| formula | space group | theory | result |
|---|---|---|---|
| TaVN$_2$ | P4/mmm | LDA | density of electronic states g(E) within roughly 0.2 eV on either side of the Fermi level 0.736 states/eV per atom; Fermi-surface average of v$_F$ 4.888 10⁵ m/s |
| Ba2SrHf3O9 | Cmmm | PBE | density 7.925 g/cm3; average nearest-neighbour interatomic distance 2.254 Å; cell length a 5.906 Å; b-axis length 17.70 Å; lattice constant c 4.175 Å; average distance from the Hf site to its 6 nearest neighbors 2.087 Å |